Computed values

Calculations on Mn2FeCoNi2 in P3m1 (on the lattice of Mn2FePtNi2) with DFT-PBEsol yield a density of states within about 0.2 eV of the Fermi energy of 1.176 states/eV per atom, a spin polarisation in the vicinity of the Fermi level of -57.40 % and a largest atomic spin magnetic moment of 3.310 Bohr magnetons.